Calculated properties

Compound; System; Functional; Minimum bond length from adsorbed-species oxygen to surface molybdenum [angstrom]; Maximum O-H bond length within the adsorbate [angstrom]
H₂O on O/Mo(110) at an O precoverage of 8.0 atoms/nm²; supercell area of 1.12 nm²; rev-vdW-DF2; 2.29; 0.99